First-principles data

When Zr6ON2 [P-31m] is calculated with r²SCAN, the total magnetic moment per atom is 0.00 μB per atom.
We ran r²SCAN+rVV10 on Co(SO4)F [P-1] and found that its total magnetic moment per atom is 0.00 μB per atom.
We ran r²SCAN+D4 on ZnAlF5·2H2O [Imma] and found that its total magnetic moment per atom is 0.00 μB per atom.
When LaOBr [P4/nmm] is calculated with r²SCAN, the total magnetic moment per atom is 0.00 μB per atom.
When Ta3O7F [Cmmm] is calculated with r²SCAN, the total magnetic moment per atom is 0.00 μB per atom.
We ran r²SCANh on Sr22Nb10O47 [P1] and found that its total magnetic moment per atom is 0.00 μB per atom.
When GeSbS [C2/m] is calculated with rev-vdW-DF2, the total magnetic moment per atom is 0.00 μB per atom.
We ran r²SCAN+rVV10 on barium zinc orthosilicate [P6_3] and found that its total magnetic moment per atom is 0.00 μB per atom.
When AgCdInSe3 [Cm] is calculated with r²SCAN+rVV10, the total magnetic moment per atom is 0.00 μB per atom.
We ran r²SCAN on lanarkite-type lead oxymolybdate and found that its total magnetic moment per atom is 0.00 μB per atom.
When Ca2HfO4 [Pbam] is calculated with r²SCAN, the total magnetic moment per atom is 0.00 μB per atom.
When CaTi(BO3)2 [R-3] is calculated with r²SCAN+U+rVV10, the total magnetic moment per atom is 0.00 μB per atom.
When MgTi4Co5 [R-3m] is calculated with r²SCAN, the total magnetic moment per atom is 0.30 μB per atom.
We ran r²SCAN+rVV10 on B1 lanthanum monophosphide and found that its total magnetic moment per atom is 0.00 μB per atom.
We ran r²SCAN+rVV10 on Bi2GeTe4 [R-3m] and found that its total magnetic moment per atom is 0.00 μB per atom.
When YPdPb [P-62m] is calculated with r²SCAN, the total magnetic moment per atom is 0.00 μB per atom.